## GaSb (F-43m), substitutional Mg on the Ga site at the Sb-core 90° Shockley partial, Burgers vector 1/6⟨112⟩, line along ⟨110⟩, glide plane (111), core structure: glide set, with the double-period reconstruction, one defect per 17.3 Å of line
r2SCAN meta-GGA results
Mg nearest-neighbour distance at the dislocation core (q = -1): 2.77 angstrom
Loewdin partial charge of the magnesium atom at the dislocation core, for overall defect charge -1: 1.33 e
distance of the lowest-energy site from the dislocation core centre, charge state -1: 4.5 angstrom
excess Voronoi volume, in the undecorated dislocation core, of the lowest-energy site for defect charge -1: 6.3 %

## SiC (P63mc), Si-site Mg at the Si-core 30° partial (Shockley type, basal plane), 4H polytype, Burgers vector 1/3⟨1-100⟩, line along ⟨11-20⟩, glide plane (0001), core structure: glide set, with its core atoms paired along the line, one defect per 12.3 Å of line
r2SCAN meta-GGA results
Mg nearest-neighbour distance at the dislocation core (q = 0): 1.99 angstrom
Loewdin partial charge of the magnesium atom at the dislocation core, for overall defect charge 0: 1.56 e
distance of the lowest-energy site from the dislocation core centre, charge state 0: 0.4 angstrom
excess Voronoi volume, in the undecorated dislocation core, of the lowest-energy site for defect charge 0: 11.6 %

## Au (Fm-3m), Mg on Au's site at the 1/2⟨110⟩ 60° dislocation, Burgers vector 1/2⟨110⟩, line along ⟨110⟩, glide plane (111), one defect per 8.7 Å of line
DFT (PBEsol) results
dNN(Mg) in the bulk: 2.86 angstrom
q_Löwdin(Mg), bulk: 1.04 e